DFT results

Pm-3m FeNi3(111) on R-3m GeSb2Te4(0001) | r2SCAN+rVV10 (remark: this method failed a lab check: work of separation) | separation work 1.47 J/m^2